Computed values

crystal & case & method & remark & result \\
\hline
H$_2$O(ads) → OH(ads) + H(ads) on Ti$_5$Si$_3$(0001) with mixed Si/Ti termination & - & RPBE//rev-vdW-DF2 & not checked against measurements; the program warned about an electronic state & reaction energy for separately adsorbed reactants and products -2.42 eV \\
the reaction Sc(MeCp)2* → Sc(MeCp)* + (MeCp)* on Sc/Si-terminated ScSi(010) (axes c < a < b) & - & r²SCAN+rVV10//rev-vdW-DF2 & this method puts whole depositions too far uphill & reaction energy for separately adsorbed reactants and products 0.70 eV \\
the reaction Al(CH3CH(CH2)CH3)2(dmap)* → Al(CH3CH(CH2)CH3)(dmap)* + CH3CH(CH2)CH3* on Al-terminated Ni2Al3(10-11) & dmap: 1-dimethylamino-2-propoxide & RPBE//rev-vdW-DF2 & this method puts whole depositions too far uphill & reaction energy for separately adsorbed reactants and products -0.96 eV \\
reaction Ti(CH3CH(CH3)O)(NH3)* → Ti(CH3CH(CH3)OH)(NH2)* on N/Ti-terminated TiN(100) & - & r²SCAN+rVV10//rev-vdW-DF2 & this method puts whole depositions too far uphill & reaction energy for separately adsorbed reactants and products 0.79 eV \\
reaction Al(acac)* → Al* + acac* on Al/Cu-terminated θ-CuAl2(101) & acac: acetylacetonate & rev-vdW-DF2 & this method puts whole depositions too far uphill & reaction energy for separately adsorbed reactants and products 0.12 eV \\
reaction Rh(acac)3* → Rh(CH3C(O)CC(CH3)O)(acac)2* + H* on Al/Rh-terminated RhAl(110) & acac: acetylacetonate & RPBE//rev-vdW-DF2 & this method puts whole depositions too far uphill; the surface itself rearranges; close to its periodic image, so may depend on the cell's size & reaction energy for separately adsorbed reactants and products -1.27 eV \\
slab of AlN(10-10) with one NH$_2$ adsorbed at each top-layer Al site and one H at each top-layer N site & etch step *Al + *NH + HF(g) + NH3(g) → *Al-F + *NH-H + NH3(g) (HF splitting its H-F bond over Al and NH, with NH3 as the proton's relay), cell area 0.93 nm² & HSE06-D3(BJ)//r²SCAN+rVV10 & not checked against measurements; other bonds change too & E$_{rxn}$ (non-interacting products minus non-interacting reactants) -0.59 eV; energy change on forming the adsorbed products from the separated reactants -1.26 eV; desorption energy of the gas-phase product 0.67 eV \\
reaction Ir(Cp)* → Ir* + (Cp)* on Ir(100) & - & r²SCAN+rVV10//rev-vdW-DF2 & this method puts whole depositions too far uphill & reaction energy for separately adsorbed reactants and products -0.14 eV \\
clean Y$_2$O$_3$(111) surface of the bixbyite phase & ligand transfer O* + COF2 → O-COF* + F*, which hands F to a top Y atom (originally bonded to 5 O), 1.94 nm² supercell & RPBE//r²SCAN+rVV10 & not checked against measurements; a halogen has also taken the site of a surface O; the ligand ends on another atom & ΔE (separated reactants → product, best site) -3.23 eV \\
Al(CH$_3$)$_3$* → Al(CH$_3$)$_2$* + CH$_3$* on the Al/Co-terminated CoAl(110) surface with 14.3 preadsorbed Al atoms/nm² & supercell area of 0.91 nm² & rev-vdW-DF2 & this method puts whole depositions too far uphill; an adsorbed state may be short-lived; it may split as it lands & reaction energy for separately adsorbed reactants and products -0.30 eV \\
otherwise uncovered germanium (001) surface with 2×1 periodicity & reaction Al(CH3)2* → AlCH3* + CH3* (decomposition of an adsorbed fragment; the group's CH3 moves to a surface Ge atom that is three or more bonds from its site, and its Al atom bonds to a surface Ge atom that is bonded to its site) at neighbouring atoms of two dimers in one row (Ge-Al(CH3)2 and Ge-CH3), 2.56 nm² supercell & r²SCAN+rVV10 & not checked against measurements; the initial surface has a lower form; the surface rearranged as it relaxed & best-site reaction energy to the product, among the sites sampled -0.51 eV \\
the reaction Al(N(CH3)2)2(acac)* → Al(N(CH3)2)(acac)* + N(CH3)2* on Al/Cu-terminated η2-CuAl(001) (axes b < c < a) & acac: acetylacetonate & r²SCAN+rVV10//rev-vdW-DF2 & this method puts whole depositions too far uphill & reaction energy for separately adsorbed reactants and products -0.14 eV \\
Ni(tmeda)Cl$_2$* + Al(C$_2$H$_5$)$_2$* → Ni(tmeda)Cl* + Al(C$_2$H$_5$)$_2$Cl* over Al-terminated NiAl(100) & tmeda: tetramethylethylenediamine & optB88-vdW//rev-vdW-DF2 & this method puts whole depositions too far uphill & reaction energy for separately adsorbed reactants and products -0.09 eV \\
CHCC(ads) → CCC(ads) + H(ads) on RuAl(110) with mixed Al/Ru termination & - & r²SCAN+rVV10//rev-vdW-DF2 & not checked against measurements; the slab's lower magnetic state isn't used & reaction energy for separately adsorbed reactants and products 0.06 eV \\
amorphous Si3N4 with 4.3 NH2 and 4.3 NH per nm² & etch step (*N)2SiF2 + HF(g) + H2O(g) → (*N)SiF3 + *NH + H2O(g) (HF breaking the Si-N back bond, with H2O as the proton's relay; once the site has reacted with 1 HF), at the Si that starts bonded to F at 1.59, F at 1.60, N at 1.71 and N at 1.73 Å, whose 1.71 Å bond breaks, 1.16 nm² cell & rev-vdW-DF2//r²SCAN+rVV10 & not checked against measurements; its edge-sharing tetrahedra may be unusually reactive; one patch of a glass that a learned potential made; one site of one small amorphous model; the surface is metastable, as it has a lower form & E$_{rxn}$ (non-interacting products minus non-interacting reactants) -0.77 eV; energy change on forming the adsorbed products from the separated reactants -1.20 eV \\
reaction cyclo[CCHCHCHCH]* → cyclo[CCCHCHCH]* + H* on Mo/N-terminated β-Mo2N(001) & - & rev-vdW-DF2 & not checked against measurements & reaction energy for separately adsorbed reactants and products -0.08 eV \\
decomposition of surface-bound SiBrCH3 to surface-bound SiCH3 and bromine adatom on W(110) & - & r²SCAN+rVV10//rev-vdW-DF2 & not checked against measurements & reaction energy for separately adsorbed reactants and products -4.75 eV \\
the reaction CH2NH2* → CH2NH* + H* on Pt(111) & - & RPBE//rev-vdW-DF2 & not checked against measurements & reaction energy for separately adsorbed reactants and products 0.56 eV \\
bare bixbyite In2O3(111) & etch step *OH + *OH → *O + H2O(g) (H2O forming from OH and a neighbouring OH; once the site has reacted with 2 HCl), 1.78 nm² cell & HSE06-D3(BJ)//r²SCAN+rVV10 & not checked against measurements; the initial surface may have a lower form & reaction energy (products separated) 2.66 eV \\
Si(110)-H surface & reaction H* + H* → H2(g) (recombinative desorption) at two top atoms that face each other across a trough (Si-H and Si-H), 1.25 nm² supercell & RPBE//r²SCAN+rVV10 & not checked against measurements & E$_{rxn}$ to fully separated products 2.05 eV; energy of reaction to the adsorbed products (desorption not included) 2.06 eV; desorption energy of the gaseous product 0.00 eV \\
the reaction CH3CH2I* → CH3CHI* + H* on Rh(111) precovered with 1.3 hfac per nm² & 1.57 nm² cell, hfac: hexafluoroacetylacetonate & r²SCAN+rVV10//rev-vdW-DF2 & not checked against measurements; the slab's lower magnetic state isn't used & reaction energy for separately adsorbed reactants and products -0.19 eV \\
the reaction N2H4* → 2 NH2* on Ru(10-15) precovered with 8.9 O per nm² & 1.35 nm² cell & optB88-vdW//rev-vdW-DF2 & not checked against measurements; the layer rearranges into a higher form than its reference, and a lower one may exist; the search may have missed a lower arrangement of the layer & reaction energy for separately adsorbed reactants and products -1.42 eV \\
Si$_3$H$_8$* → SiH$_3$SiHSiH$_3$* + H* on the Si-terminated tetragonal MoSi$_2$(112) surface with 4.0 N(CH$_3$)$_2$/nm² preadsorbed & supercell area of 1.24 nm² & rev-vdW-DF2 & not checked against measurements & reaction energy for separately adsorbed reactants and products -0.08 eV \\
CN* → C* + N* on Co/Si-terminated CoSi$_2$(110) & - & r²SCAN+rVV10//rev-vdW-DF2 & not checked against measurements & reaction energy for separately adsorbed reactants and products 0.25 eV \\